First-principles data

## (0001) Sc₄Ir₂Rh surface (R3̄m), film thickness 14.6 Å
r²SCAN results
vacuum work function: 2.84 eV

## Y5PdAl4 (P4/mmm), (110) surface, 7.5 Å film
PBEsol results
surface energy: 1.32 J m⁻²

## Ti2Ir13Rh (Amm2), far pair
r²SCAN results
minimum distance between the two rhodium atoms: 4.706 Å

## Cs₂MnSe₂ (Ibam), Sb_Se, sublattice concentration 1/12
r²SCAN results
remark: not the ground state
a-axis lattice constant: 7.611 Å
b-axis length: 14.60 Å
length of lattice vector c: 6.819 Å
doped-site bond distance d_avg, averaged over the 2 nearest neighbours: 2.717 Å
atomic volume change ΔΩ/Ω0: 1.687 %

## Hf₃Zr₃CN₃ (P1), Sn_Zr (next to 2 C and 4 N), sublattice concentration 1/9
r²SCAN+SOC results
average DOS within approximately ±0.4 eV of the Fermi level: 0.448 states/eV per atom

## Nb₂WCrC₂ (P4mm), neutral Nb_W, 24-site supercell, all Δμ = 0 relative to the elemental phases
rVV10 results
remark: doubtful: it includes the strain energy of another functional's geometry
formation energy E_f: -0.19 eV

## TiSn2PtSe8 (P1), neutral Se vacancy (site 3 of 8), 24-atom cell, from the pure elements
vdW-DF2 results
remark: doubtful: it includes the strain energy of another functional's geometry
formation energy E_f: 0.54 eV

## (0001) NiSnSb surface (R3̄m), film thickness 7.0 Å
r²SCAN+rVV10 results
remark: doubtful: it includes the strain energy of another functional's geometry
surface energy: 0.56 J m⁻²

## CrPO₅ (P4/n)
PBEsol+DMFT results
largest paramagnetic-state d-shell local moment at long times: 1.040 μB
maximum equal-time d-shell moment: 1.808 μB

## Ti₂MoCo₃Si₃ (Amm2)
PBEsol results
theoretical VBM–CBM gap: 0.00 eV

## Rb2CaMgBi2 (P-4m2), neutral Ca-on-Mg antisite, 24-atom cell
PBEsol results
theoretical largest spacing between adjacent energy levels near the Fermi level: 0.731 eV
theoretical highest occupied to lowest unoccupied eigenvalue gap: 0.731 eV

## CoPtNi₆ (P6̄m2)
r²SCAN results
a-axis lattice constant: 5.035 Å
length of lattice vector c: 4.107 Å

## 1T-NbS2 (P-3m1), V substituting for Nb, 1 in 9
r²SCAN+D3(BJ) results
remark: doubtful
net spin magnetization integrated over the cell: 2.191 μB

## (101̄0) Ti₅V₇ surface (P3̄m1), film thickness 12.9 Å
r²SCAN results
average DOS within approximately ±0.2 eV of the Fermi level: 1.559 states/eV per atom

## Fe4CoGa2 (R-3m), (0001) surface, 11.6 Å film
PBEsol results
theoretical VBM–CBM gap: 0.00 eV

## ZrWGe (Pnma), (001) surface, 12.4 Å film
r²SCAN results
surface energy: 2.33 J m⁻²

## In8N3As5 (I-4m2), S substituting for As (site 2 of 2), 1 in 10
PET-MAD-S 1.6 (machine-learned potential) results
energy of substitution: -1.26 eV

## V₂CSn MAX phase (P6₃/mmc)
r²SCAN results
theoretical VBM–CBM gap: 0.00 eV

## WRh5 (P-62m)
MACE-MPA-0 (machine-learned potential) results
VRH shear modulus G: 135.1 GPa
E_VRH: 351.4 GPa
elastic stiffness coefficient c11: 514.6 GPa
elastic stiffness coefficient c12: 215.6 GPa
elastic stiffness coefficient c13: 179.2 GPa
elastic stiffness coefficient c33: 469.3 GPa

## ordered Hf₀.₅Ti₀.₅Ni, thin (112̄0)-oriented layer, ≈8-Å-thick layer, indices in the ordered crystal's lattice basis
PBEsol results
average DOS within approximately ±0.2 eV of the Fermi level: 0.979 states/eV per atom

## Ca₃Mg₈La (R3m), neutral Caᵢ, 48-site supercell
v2-sregTM results
average DOS within approximately ±0.4 eV of the Fermi level: 0.724 states/eV per atom

## Sc6Ge2PS3 (C2/m)
r²SCAN results
a-axis lattice constant: 16.50 Å
b-axis length: 3.767 Å
length of lattice vector c: 7.583 Å

## (1 0 0) Cs₂SnCl₄Br₂ surface (I4/mmm), film thickness 15.0 Å
PBEsol results
surface energy: 0.09 J m⁻²

## (1 1 0) GdCu surface (Pm3̄m), film thickness 7.3 Å
r²SCAN results
net spin moment: 3.83 μB/atom

## MgGa2Te4 (I-42m), (101) surface, 16.1 Å film
PBEsol results
theoretical minimum direct band gap: 1.024 eV

## (112̄0) ordered ZnS₀.₂Se₀.₆Te₀.₂ surface (R3m), film thickness 8.0 Å
Stillinger-Weber (force field) results
surface energy: 0.88 J m⁻²

## Sc3Ir2Co (P-3m1), Zr substituting for Sc (next to 1 Co and 7 Ir), 16.7% Zr
PBEsol results
remark: doubtful: the average over energy may be far from the value at the Fermi level itself, and can even change the other way
spin polarization around the Fermi energy: 16.18 %

## V₃Mo₄ (R3̄)
HISS results
average DOS within approximately ±0.4 eV of the Fermi level: 0.614 states/eV per atom

## Ru4Ir4Co, (100) film, about 8 Å thick (on the ordered crystal's own axes)
PBEsol results
average DOS within approximately ±0.2 eV of the Fermi level: 1.363 states/eV per atom
spin polarization around the Fermi energy: -7.45 %
largest local spin magnetic moment μ_spin: 0.987 μB

## La₂CuSi₂ (C2/m), Ga_Si (3-fold site), sublattice concentration 1/12
AM05 results
remark: doubtful: it includes the strain energy of another functional's geometry
energy of substitution: 0.55 eV

## Sr₃Pt₄Zn₄ (I4̄2m)
r²SCAN+SOC results
average DOS within approximately ±0.4 eV of the Fermi level: 0.342 states/eV per atom

## Zr₄Fe₃RuCo₁₆ (P4̄3m)
r²SCAN results
net spin moment: 1.40 μB/atom